DFT results

At the rev-vdW-DF2 level, an ordered monolayer of the phosphonic acid C8H19O3P (R-PO(OH)2 → RPO3H* + ½ H2, R = octyl) on pristine (100) facet of Cu (molecules packed at 3.94 per nm², 1 to a cell) (remark: this kind of calculation missed its lab check; such changes were mostly too negative) shows a ΔΦ of -1.43 eV. According to r2SCAN with semicore states, an O atom (bonded to 2 In and 1 Ga at 1.86 to 2.29 Å) in amorphous indium-gallium oxide (2:1 In:Ga) (quenched, defect-free, sample ID 1) (remark: such values missed their lab check; a learned potential made the glass) has a ¹⁷O quadrupolar coupling constant C_Q of 5.82 MHz. At the rev-vdW-DF2 on r2SCAN+rVV10 geometries level, the reaction Si-O + NH3 → Si-NH2 + H-O of one molecule with one Si-O bond in amorphous Si40O40N18C10H14 cell representing SiOCN with 11 at.% H (Si–O scission at a site chosen as representative, 1.63 Å bond, target Si bound to 1 O, 2 N and 1 C, leaving-group O shared by 2 Si with a bridging angle of 114°) (remark: not checked against measurements; the glass is a bond-switching model) shows a pre-reaction complex (PRC) formation energy from the free gas molecule and the empty glass host of -0.70 eV. At the RPBE//rev-vdW-DF2 level, the reaction CH2CHCH2* → CH2CCH2* + H* on Ir(211) shows a forward activation barrier from the adsorbed reactant of 0.81 eV.